{"compound": "EuRhH5", "space_group": "P212121", "method": "r2SCAN", "magnetic moment [μB per atom]": 1.00}
{"compound": "Zn3V12Ge", "space_group": "Pmmm, no. 47", "method": "r2SCAN", "electrons per atom (filled shells, V 3d)": 4.0, "band centre from the Fermi level (filled shells, V 3d) [eV]": -1.50, "electrons per atom (filled shells, Zn 3d)": 9.9, "band centre from the Fermi level (filled shells, Zn 3d) [eV]": -7.27, "electrons per atom (filled shells, Ge 4s)": 1.4, "band centre from the Fermi level (filled shells, Ge 4s) [eV]": -9.71}
{"compound": "Rb2MnI6", "space_group": "Fm-3m", "method": "HSE06", "theoretical band gap [eV]": 0.00}
{"compound": "MoTlLiF6", "space_group": "C2, no. 5", "method": "r2SCAN+U", "magnetisation [T]": 0.16}
{"compound": "GaF3", "space_group": "Fd-3m", "method": "r2SCAN", "mean Bader charge (Ga) [e]": 2.24, "mean Bader charge (F) [e]": -0.75}
{"compound": "Zr3AlO", "space_group": "Cmcm", "method": "r2SCAN", "permittivity at 633 nm (ε1)": 4.6, "permittivity at 633 nm (ε2)": 19}
{"compound": "V2Rh2Au", "space_group": "P4/mbm", "method": "r2SCAN", "formation energy [eV per atom]": -0.28}
{"compound": "KYSe2O6", "space_group": "Pnma, no. 62", "method": "r2SCAN", "mean Bader charge (K) [e]": 0.88, "mean Bader charge (Y) [e]": 2.33, "mean Bader charge (Se) [e]": 2.07, "mean Bader charge (O) [e]": -1.22}